MoTaS4, sheet, with the lattice vectors of TaMoSe4 | r²SCAN | work function: 6.20 eV